First-principles data

According to r2SCAN meta-GGA, CaNi₂Ga (R3̄m, No. 166) has a Drude plasma energy ħΩ_p of 5.20 eV, a √⟨v_F²⟩ of 5.38 ×10⁵ m/s, a ρ·λ of 10.3 ×10⁻¹⁶ Ω m², a lowest plasma frequency ωp of 2.63 eV, a Drude plasma energy (maximum over directions) of 6.09 eV and an electrical resistivity times electron mean free path (ρ·λ) for transport along the best axis of 7.64 ×10⁻¹⁶ Ω m².
According to r²SCAN+U, monazite lanthanum chromate(V) has a bulk modulus B0 of 106 GPa.
According to r2SCAN meta-GGA, Ca₂ZrO₄ (Pbam, No. 55) has a valence-band separation Ev1 − Ev2 of 0.00 eV.
At the r²SCAN+U shifted to the HSE06 gap level, Tl₃Zn₂CrF₉ (C2/m, No. 12) shows a lowest photon energy with direct absorption coefficient α_dir ≥ 1 μm⁻¹ of 3.05 eV, a theoretical offset of the absorption onset above the band gap of 0.19 eV, a lowest photon energy with direct absorption coefficient α_dir ≥ 10 μm⁻¹ of 5.90 eV, a direct optical absorption coefficient α at λ = 589 nm of 0.00 per μm and a photovoltaic efficiency limit of a 0.5 μm film from direct optical transitions of 3.1 %.
According to r2SCAN meta-GGA, Mg₃Pd₃Ga₈ (Immm, No. 71) has a density of states at the Fermi level of 0.29 per eV per atom.
According to r2SCAN meta-GGA, YMg8Cu4 (I4/mmm) has an Im ε_inter at ħω = 0.5 eV of 146, an Im ε_inter at ħω = 0.75 eV of 64, an Im ε_inter at ħω = 1 eV of 34, an Im ε_inter at ħω = 1.25 eV of 20, an Im ε_inter at ħω = 1.5 eV of 13 and an Im ε_inter at ħω = 2 eV of 15.
According to r2SCAN meta-GGA, Rh₂Ir (P3̄m1, No. 164) has a nearest-neighbour Rh–Ir distance of 2.69 Å.
At the r2SCAN meta-GGA level, SrHf₃N₄ (P6₃/mmc, No. 194) shows an unscreened Drude plasma frequency ħω_p of 4.70 eV, a smallest eigenvalue of the unscreened plasma frequency tensor of 4.19 eV, a lowest bulk plasmon energy of 2.41 eV, a transparency window width above the plasmon energy of 0.42 eV, a negative of the ratio of the real to the imaginary part of the permittivity at 633 nm of 2.7 and a total solar absorptance of an opaque surface of 37 %.